First-principles data

compound & symmetry & system & method & result \\
\hline
Ti$_{2}$NbWC$_{4}$ & #119 & - & DFT-r2SCAN & volume 10.4 Å³/atom \\
Cs$_{3}$In$_{10}$Sb$_{7}$ & #9 & temperature: 300 & Boltzmann equation in r2SCAN+rVV10 & mean width of the phonons, as a share of their frequency, in r2SCAN with dispersion forces at 300 K 6.2 %; share of the lattice thermal conductivity that is tunnelling between modes in r2SCAN with dispersion forces at 300 K 36 % \\
NH$_{4}$AlGeO$_{4}$ & #9 & - & DFT-r2SCAN & bulk modulus 63 GPa \\
Ag$_{2}$WSe$_{4}$ & #121 & - & r2SCAN+rVV10 & magnetic moment 0.00 μB/atom \\
YSc$_{2}$Se$_{3}$ & #164 & - & PBEsol with the coupling to phonons & Sommerfeld coefficient γ 14.59 mJ/(mol K²) \\
hexachlorobenzene (C$_{6}$Cl$_{6}$) & - & (101)-oriented surface & r2SCAN+rVV10 & ionization potential 6.26 eV \\
Li$_{2}$LaAlS$_{4}$ & #121 & - & time-dependent LDA & main peak of electron energy loss by TDDFT 18.5 eV \\
Hf$_{3}$Mo & #225 & - & DFT-r2SCAN & density 13.06 g/cm³; cohesive energy 6.03 eV/atom; states at Fermi level 1.433 per eV per atom \\